When p-type conduction in rhombohedral Ba₃YInS₆ in R3̄c, rhombohedral is calculated with r2SCAN + SOC, the Seebeck coefficient at 300 K (doping 1e+18 per cm³) is 674 μV/K, the Seebeck coefficient at 300 K (doping 1e+19 per cm³) is 476 μV/K, the Seebeck coefficient at 300 K (doping 1e+20 per cm³) is 282 μV/K and the Seebeck coefficient at 300 K (doping 1e+21 per cm³) is 110 μV/K.

We ran r2SCAN on gurimite (barium orthovanadate) (T = 300 K) and found that its median free path (heat carriers) is 2.6 nm, its median speed (heat carriers) is 2.0 km/s and its median lifetime (heat carriers) is 1.4 ps.

When Bi4SnSe7 in P-3m1 (at 300 K) is calculated with r2SCAN+rVV10, the frequency below which heat is carried in 100 nm grains (50%) is 34 cm-1 and the frequency below which heat is carried in 100 nm grains (90%) is 110 cm-1.

We ran r2SCAN+rVV10 and HSE06 on triclinic V₂P₄S₁₃ in P1̄, triclinic and found that its strongest infrared line is 388 cm-1, its strongest infrared line's intensity is 675 km/mol, its total infrared intensity is 6412 km/mol and its highest polar longitudinal frequency is 646 cm-1.

When monoclinic CaZn₃O₄ in Cm, monoclinic is calculated with r2SCAN, the calculated least direct gap is 1.82 eV.

We ran r2SCAN on trigonal ZnSnWO₆ in P3̄1c, trigonal (remark: without LO-TO splitting) and found that its top optical phonon is 851 cm-1.

When hexagonal TaRu₇ in P6̄m2, hexagonal is calculated with r2SCAN, the compliances at 0 K (S11 + S12) is 1.66 1/TPa, the compliances at 0 K (S13) is -0.53 1/TPa and the compliances at 0 K (S33) is 2.04 1/TPa.

When monoclinic Mg₇Si₈O₂₂(O₂) in C2/m, monoclinic (T = 600 K) is calculated with r2SCAN, the frequency below which heat is carried (50%) is 115 cm-1 and the frequency below which heat is carried (90%) is 421 cm-1.